At the r2SCAN+rVV10 level, Mg3NCl2I (Pm) (remark: doubtful) shows a directional harmonic mean hole mass ⟨1/mh*⟩⁻¹ of 0.743 m_e. At the GGA-PBEsol level, Cu2InGaSe2S2 (Fmm2) shows a lowest optical-branch frequency at the BZ center (negative for an imaginary mode) of 58.75 cm-1. At the GGA-PBEsol level, Cd2Be3STe4 (Cm) shows an average volume per atom of 24.4 Å^3/atom. At the HISS level, tetragonal Fe2B (I4/mcm) shows a calculated band gap of 0.00 eV. When Fe2B (I4/mcm) is measured, the band gap is 0 eV (a metal, no gap).